Simulation summary

r2SCAN gives Ti3B8O6N8 (P-3) a V/N of 10.4 Å3/atom.
r2SCAN gives CrO5Ti (Pnma) a V/N of 13.6 Å3/atom.
PBEsol gives C5Hf2Sc4 (C2/m) a V/N of 13.8 Å3/atom.
r2SCAN gives BiF2I (P3m1) a V/N of 23.8 Å3/atom.
r2SCAN predicts that Hf24O64Si7Zr (P-42m) has a V/N of 10.6 Å3/atom.
r2SCAN predicts that Ba3Ir4Zn4 (I-43m) has a V/N of 22.4 Å3/atom.
r²SCAN+rVV10 gives 1T-zirconium ditelluride a V/N of 30.9 Å3/atom.
r²SCAN+D4 gives 3R-NbS2 (R3m) a V/N of 19.9 Å3/atom.